Compound; Theory; Remark; ΔE of reaction with adsorbates at infinite separation [eV]
surface reaction cyclo[CH(CH2CH3)CH2CH2CH2CH2](ads) → cyclo[C(CH2CH3)CH2CH2CH2CH2](ads) + H(ads) on Ir(100); rev-vdW-DF2; not checked against measurements; -0.17